DFT results

Fr2H3Rb in I4/mmm, No. 139, -1% biaxial strain parallel to (100) by HSEsol+SOC -> calculated electronic band gap 2.8 eV
AgAlLiSc in F-43m, No. 216 by HSE12s -> calculated electronic band gap 0.0 eV